Simulation summary

At the SevenNet-0+D3(BJ) (machine-learned potential) level, rhombohedral NaS2Sc (R-3m) ([11-20] axis strained uniaxially by +1.5%) shows a strain energy Es of 1.135 meV/atom and a uniaxial stress (+ tensile, − compressive) of 1.252 GPa.
At the PBEsol level, monoclinic AlO4W (C2/m) (ε_biax = +1.2% in the (001) plane) (remark: doubtful) shows a hole effective mass (harmonic mean over directions) of 5.161 m₀.
At the HSE06 level, orthorhombic Hg2Mn2STe3 (Pmmm) shows a magnetic moment of 1.23 μ_B/atom.
At the HSE06 level, rhombohedral Nb4V9 (R-3m) shows an electronic DOS in a window of about ±0.4 eV centered on the Fermi energy of 0.805 states/eV per atom.
According to EV93, cubic TlMnF3 (thallium manganese trifluoride) (Pm-3m) has an effective mass of electrons of 0.51 m₀.
At the PBEsol level, U2Ta (I4/mmm) shows a volume per atom of 19.2 Å3/atom.
According to MACE-MPA-0 (machine-learned potential), orthorhombic Ag3Ni5 (Pmm2) has a GH of 42.10 GPa, an isotropic Young's modulus in the Voigt–Reuss–Hill (VRH) scheme of 113.7 GPa, a ν (Hill average) of 0.350, a polycrystalline longitudinal sound velocity of 4.394 km/s, a shear sound speed (polycrystalline) of 2.112 km/s and a Debye temperature ΘD from the average sound velocity of 296.4 K.
According to mBEEF, L12 titanium trialuminide ([110] axis strained uniaxially by -3%) has a calculated band gap Eg of 0.00 eV. Measurements on unstrained TiAl3 (phase not stated) find a band gap of 0 eV (metallic, no gap).